According to r2SCAN+rVV10//rev-vdW-DF2, CHOH adsorbed on Mo(110) precovered with 6.2 O per nm² (1.12 nm² cell) (remark: the same calculation in rev-vdW-DF2 missed its lab check on clean surfaces) has a reaction energy to form it from the gases CH4, H2O and H2 of 1.25 eV. At the r2SCAN+rVV10//rev-vdW-DF2 level, Ru(tmm) adsorbed on Ru(0001) (tmm: trimethylenemethane) (remark: the same calculation in rev-vdW-DF2 missed its lab check) shows a formation energy w.r.t. Ru(s) + CH4(g) + H2(g) of 3.92 eV. According to r2SCAN+rVV10//rev-vdW-DF2, SiFI adsorbed on Ru/Si-terminated CsCl-type RuSi(110) (remark: the same calculation in rev-vdW-DF2 missed its lab check) has an energy of formation from HF(g), SiH4(g), HI(g) and H2(g) of -3.17 eV. According to rev-vdW-DF2, BH2 adsorbed on Ir(111) precovered with 13.6 F per nm² (1.03 nm² cell) (remark: this method missed its lab check on clean surfaces) has a formation energy referenced to gas-phase BH3 and H2 of -0.83 eV and a change in adsorbate binding energy from the clean surface (positive = weakened, negative = strengthened) of 1.45 eV. At the RPBE//rev-vdW-DF2 level, HfCpN adsorbed on Hf/N-terminated HfN(100) (remark: the same calculation in rev-vdW-DF2 missed its lab check; the program warned about an electronic state) shows a formation energy relative to Hf(s), CH4(g), NH3(g) and H2(g) of 5.58 eV. At the HISS level, Cl on O's site in amorphous In-Ga-Zn oxide (In:Ga:Zn = 3:1:1) (at an O site originally bonded to Ga at 1.83 Å, In at 2.07 Å, In at 2.20 Å, Fermi level at the conduction band minimum, against ½Cl2 and ½O2) (remark: a learned potential made the glass; not checked against measurements; one site in one model; includes a lasting rearrangement of the glass) shows an E_form, charge state -1 of 3.25 eV. According to DD-PBE0, N on O's site in amorphous In-Ga-Zn oxide (In:Ga:Zn = 3:1:2) (at an O site originally bonded to Zn at 1.93 Å, In at 2.17 Å, Zn at 2.22 Å, In at 2.26 Å, Fermi level at the conduction band minimum, against ½N2 and ½O2) (remark: a learned potential made the glass; not checked against measurements, and a related check on crystals missed; a single hole may be bound too weakly; one site in one model) has an E_form, charge state 0 of 4.80 eV. At the optB88-vdW//rev-vdW-DF2 level, CHCHCH_ads on nickel (111) (remark: the same calculation in rev-vdW-DF2 missed its lab check) shows a formation energy referenced to gas-phase CH4 and H2 of 3.05 eV. According to r2SCAN+rVV10//rev-vdW-DF2, Ni(iPr-amd) adsorbed on Ni/Si-terminated NiSi(111) (iPr-amd: N,N'-diisopropylacetamidinate) (remark: the same calculation in rev-vdW-DF2 missed its lab check) has a formation energy relative to Ni(s), CH4(g), NH3(g) and H2(g) of 4.86 eV. At the HISS level, interstitial Cl in amorphous In-Ga-Zn oxide (In:Ga:Zn = 4:2:3) (at a site where it rests at charge -1 as a chloride ion, with Cl bonded to Zn at 2.62 Å, In at 2.67 Å, Zn at 2.76 Å, In at 2.81 Å, In at 2.97 Å, Fermi level at the conduction band minimum, against ½Cl2) (remark: a learned potential made the glass; not checked against measurements; one site in one model) shows an E_form, charge state -1 of -1.88 eV. At the HSE06 level, a Si vacancy near the SiO2/Si(110) interface (6.7 Å past interface 1 into silicon, position bonded to 4 Si, electron chemical potential at the Si VBM, atomic chemical potential from Si) (remark: one site in one model; not checked against measurements) shows an E_form(q = +1) of 3.95 eV, an E_form(q = 0) of 4.14 eV and an E_form(q = -1) of 4.81 eV. According to rev-vdW-DF2, adsorbed CH3CH on Al/Sc-terminated Al3Sc(111) (remark: this method missed its lab check) has a formation energy referenced to gas-phase CH4 and H2 of 1.02 eV. At the r2SCAN+rVV10//rev-vdW-DF2 level, CF_ads on cobalt (0001) (remark: the same calculation in rev-vdW-DF2 missed its lab check) shows a reaction energy to form it from the gases CH4, HF and H2 of 2.03 eV. According to rev-vdW-DF2, CH3C(C)CH2 on Al-terminated Al3Ti(110) (remark: this method missed its lab check) has a formation energy referenced to gas-phase CH4 and H2 of 3.80 eV. According to optB88-vdW//rev-vdW-DF2, Ru(C2H5)Cl(CO)3 on Al-terminated RuAl(100) (remark: the same calculation in rev-vdW-DF2 missed its lab check; some starts fell apart, so it may be short-lived) has a formation energy w.r.t. Ru(s) + CH4(g) + H2O(g) + HCl(g) + H2(g) of 3.77 eV. At the HSE06 (relaxed in HSE06) level, self-trapped holes (a peroxide at charge +2) in amorphous In-Ga-Zn oxide (In:Ga:Zn = 2:3:1) (on atoms within a few Å of an O site at the top of the valence band, originally bonded to Ga at 1.90 Å, Zn at 1.96 Å, In at 2.09 Å, Fermi level at the conduction band minimum, against the perfect film) (remark: a learned potential made the glass; not checked against measurements, and a related check on crystals missed; one site in one model) shows an E_form, charge state +2 of 3.70 eV. According to HSE06 (relaxed in HSE06), interstitial oxygen in amorphous gallium zinc oxide (Ga:Zn = 1:1) (at a site where it rests at charge 0 as a peroxide ion, with O bonded to Ga at 1.98 Å, Zn at 2.15 Å, and O bonded to Ga at 1.92 Å, Zn at 1.98 Å, Zn at 2.15 Å, Fermi level at the conduction band minimum, against ½O2) (remark: a learned potential made the glass; not checked against measurements, and a related check on crystals missed; one site in one model) has an E_form, charge state 0 of 1.09 eV, an E_form, charge state -1 of 0.11 eV and an E_form, charge state -2 of -1.56 eV. According to RPBE//rev-vdW-DF2, RhF adsorbed on Rh(111) (remark: the same calculation in rev-vdW-DF2 missed its lab check) has a formation energy w.r.t. Rh(s) + HF(g) + H2(g) of 1.01 eV. According to HSE06, F on O's site in amorphous Ga-Zn oxide (Ga:Zn = 1:5) (mean over 4 sites with 3 Zn around the defect's anion, Fermi level at the conduction band minimum, against ½F2 and ½O2) (remark: a learned potential made the glass; not checked against measurements) has an E_form, charge state +1 of -0.35 eV. According to optB88-vdW//rev-vdW-DF2, CHC adsorbed on Pt(111) (remark: the same calculation in rev-vdW-DF2 missed its lab check) has a formation energy referenced to gas-phase CH4 and H2 of 3.05 eV. At the HISS level, fluorine incorporated in place of oxygen in an amorphous In-Ga-O network (In-to-Ga ratio of 1 to 2) (O site with Ga–O = 1.84 Å and In–O = 2.11, 2.19 Å before defect formation, EF = E_CBM, chemical potentials from ½F2 and ½O2) (remark: a learned potential made the glass; not checked against measurements; one site in one model) shows an E_form, charge state +1 of 0.03 eV and an E_form, charge state -1 of -0.11 eV. According to rev-vdW-DF2, Ti(CH3CH(CH3)O)4(NH3) adsorbed on N/Ti-terminated TiN(100) (remark: this method missed its lab check) has a formation energy w.r.t. Ti(s) + CH4(g) + H2O(g) + NH3(g) + H2(g) of -0.17 eV. At the RPBE//rev-vdW-DF2 level, adsorbed SiClCH2CHCH2 on Co/Si-terminated CoSi(100) (remark: the same calculation in rev-vdW-DF2 missed its lab check) shows an energy of formation from CH4(g), SiH4(g), HCl(g) and H2(g) of 1.81 eV. According to rev-vdW-DF2, adsorbed Rh(CH2CHCH2)2(CH2CHCH) on Al/Rh-terminated RhAl(110) (remark: this method missed its lab check) has a formation energy w.r.t. Rh(s) + CH4(g) + H2(g) of 8.47 eV. At the HISS level, an O vacancy near the o-Hf0.5Zr0.5O2(100)/a-SiO2 interface (4.4 Å into the amorphous SiO2 from interface 1, at a site bonded to 2 Si, Fermi level at the VBM of orthorhombic Hf0.5Zr0.5O2, against O2 molecules) (remark: one site in one model; not checked against measurements) shows an E_form(q = +1) of 1.32 eV and an E_form(q = 0) of 6.31 eV. According to HISS, interstitial O in amorphous In2O3 (at a site where it rests at charge 0 as a peroxide ion, with O bonded to In at 2.23 Å, In at 2.31 Å, In at 2.49 Å, and O bonded to In at 2.16 Å, In at 2.43 Å, Fermi level at the conduction band minimum, against ½O2) (remark: a learned potential made the glass; not checked against measurements, and a related check on crystals missed; a single hole may be bound too weakly; one site in one model) has an E_form, charge state -1 of 0.48 eV. At the r2SCAN+rVV10//rev-vdW-DF2 level, Ni(NO) on Si-terminated NiSi2(111) (remark: the same calculation in rev-vdW-DF2 missed its lab check) shows a formation energy relative to Ni(s), NH3(g), H2O(g) and H2(g) of 2.83 eV. According to r2SCAN+rVV10//rev-vdW-DF2, adsorbed SiH2I on Co/Si-terminated CoSi2(110) (remark: the same calculation in rev-vdW-DF2 missed its lab check) has a reaction energy to form it from the gases SiH4, HI and H2 of -2.13 eV. At the RPBE//rev-vdW-DF2 level, MoO2(NH2)Br2 adsorbed on Mo/N-terminated β-Mo2N(001) (remark: the same calculation in rev-vdW-DF2 missed its lab check) shows a formation energy w.r.t. Mo(s) + HBr(g) + NH3(g) + H2O(g) + H2(g) of -4.56 eV. According to DD-PBE0, interstitial H in amorphous In-Ga-Zn oxide (In:Ga:Zn = 2:1:1) (mean over sites, Fermi level at the conduction band minimum, against ½H2) (remark: a learned potential made the glass; not checked against measurements) has an E_form, charge state +1 of -0.45 eV and a DFE in charge state -1 (hydride only in charge state -1) of 0.89 eV. According to HSE06, the nitrogen-on-oxygen substitutional defect in InGaZnO4 (amorphous, low density, 5.24 g/cm³) (EF = EC, μ = ½E(N2) and ½E(O2), site with original d(O–Ga) = 1.91 Å, d(O–Zn) = 1.95 Å, d(O–In) = 2.17 Å) (remark: a learned potential made the glass; not checked against measurements, and a related check on crystals missed; one site in one model) has an E_form, charge state +1 of 6.25 eV and an E_form, charge state -1 of 3.31 eV. At the DD-PBE0 level, a self-trapped-hole peroxide center with net charge +2 in amorphous Ga-Zn mixed oxide ([Ga]:[Zn] = 2:1) (on atoms at most a few Å from an O site at the VB maximum, starting bond distances to Ga/Zn/Zn = 1.82/1.90/1.94 Å, EC − EF = 0, ref. perfect film) (remark: a learned potential made the glass; not checked against measurements, and a related check on crystals missed; one site in one model) shows an E_form, charge state +2 of 5.68 eV.